Task: estimate the RPBE//rev-vdW-DF2 result for the reaction Ir(Me-amd)(CO)2* → Ir(CH3NC(CH3)NCH2)(CO)2* + H* on Ir(111) precovered with 6.2 CN per nm² (1.61 nm² cell, Me-amd: N,N'-dimethylacetamidinate) (remark: the layer rearranges into a higher form than its reference, and a lower one may exist; the search may have missed a lower arrangement of the layer; it binds differently on the clean surface; the clean surface's cell may differ in width; the top lies below the separated reactants or products).
Answer: change in transition-state energy from the clean surface, with both energies relative to the gas -1.62 eV

Q: What does r2SCAN+rVV10 give for the reaction AsH2C(CH3)3(g) → AsHC(CH3)3* + H* (dissociative adsorption) at the two atoms of one dimer (bare As and bare As) on clean GaAs(001)-β2(2×4) (the dimer is a top one, 2.55 nm² cell)?
A: The ZPE(TS) − ZPE(separated reactants) is -0.07 eV and the change in zero-point energy from the separated reactants to the product is -0.02 eV.

Task: estimate the RPBE//r2SCAN+rVV10 result for the removal of one surface atom as Nb(g) on N adsorbed on clean Nb(110), coverage 13.0 nm⁻² (0.92 nm² cell) (remark: not checked against measurements; a rebuilt layer, which a real surface needn't reach; an upper bound).
Answer: E_rem, lowest value among the sites found, any ligands sourced from the surface 7.77 eV

Q: What does PBEsol ΔSCF on r2SCAN+rVV10 geometries give for a C atom (in C7H11NZr; bonded to H, 2 C and Zr; one of 5 alike) of the adsorbed product of the step O-H* + O-Zr(C5H5)(NMe2)2* → (O)2Zr(C5H5)(NMe2)* + HNMe2 (earlier: ZrCp(NMe2)3 binds at O-H and loses NMe2 as HNMe2) on hydroxylated monoclinic ZrO2(-111), with 4.5 bridging OH per nm² (coverage 0.75 per nm²) (remark: its lab check passed, but had no case like this; the product may have lower forms)?
A: The C 1s core ionization energy (relative to the vacuum level of the surface with no adsorbate, calibrated using one experimental peak) is 289.09 eV.